Simulation summary

- Mo5Si3 (C2/c), Fe substituting for Si (next to 8 Mo and 2 Si), 1 in 12: HSE06 hybrid DFT density of electronic states g(E) within roughly 0.4 eV on either side of the Fermi level 0.473 states/eV per atom
- Hf2NiAsP (P63/mmc), Pt substituting for Ni, 1 in 6: HSE06 hybrid DFT density of electronic states g(E) within roughly 0.4 eV on either side of the Fermi level 0.170 states/eV per atom
- trigonal Hf2TiSnS8 (P3m1, no. 156), neutral sulfur vacancy defect (site 4 of 8), 36-site supercell: r2SCAN+rVV10 net magnetic moment of the simulation cell (spin only) 1.949 Bohr magnetons, highest spin magnetic moment among all atomic sites 0.531 Bohr magnetons
- orthorhombic La2PdAu3Ge4 (C222, no. 21), copper-for-gold substitution (4-fold site), 1 out of 9: DFT (PBEsol) energy of substitution 0.25 eV
- In3P2As (Pmm2): DFT (PBEsol) calculated band gap 0.20 eV
- rhombohedral V4Pt (R-3m, no. 166), (10-11) face, slab thickness = 7.0 Å: DFT (PBEsol) density of electronic states g(E) within roughly 0.2 eV on either side of the Fermi level 1.111 states/eV per atom
- tetragonal Ca4InSb (P4/mmm, no. 123), neutral antimony-on-calcium antisite defect, 24-site supercell: r2SCAN meta-GGA density of electronic states g(E) within roughly 0.4 eV on either side of the Fermi level 0.400 states/eV per atom
- tetragonal In2Al5Sb7 (I-4m2, no. 119): DFT (PBEsol) calculated widest band gap in the vicinity of the Fermi level 0.865 eV, calculated ε(lowest unoccupied) − ε(highest occupied) 0.865 eV
- orthorhombic Sr2CeO4 (Pbam, no. 55): PET-OMat-S (machine-learned potential) V/N 16.7 Å³ per atom
- monoclinic Ti2TaNbO8 (Cm, no. 8), nitrogen-for-oxygen substitution (site 1 of 8), 1 out of 32: N12 (remark: doubtful: it includes the strain energy of another functional's geometry) energy of substitution 2.48 eV
- hexagonal Mg3In (P63/mmc, no. 194), lead-for-indium substitution, 1 out of 12: r2SCAN meta-GGA unit-cell edge length a 6.290 Å, c 5.206 Å, avg. dopant–NN distance (12 neighbors) 3.192 Å, relative change in volume per atom 0.507 %
- Rh2AsSb (P21/c), (001) surface, 14.4 Å film: r2SCAN+SOC work function 4.82 eV